Computed values

a •C≡C3 dangling-bond defect centered on a top-layer Si site near the SiO₂/4H-SiC{0001} interface (model 4) (0.9 Å into the 4H-SiC from interface 1, the Si face, (0001), of 4H-SiC against SiO2, total charge 0, reaction: among the atoms of C• + NH3, a step that breaks Si-N and forms C-N) was studied in LC-ωPBE (remark: one path at one site in one model; a more direct path may be much lower; not checked against measurements), where its forward barrier equals 1.19 eV.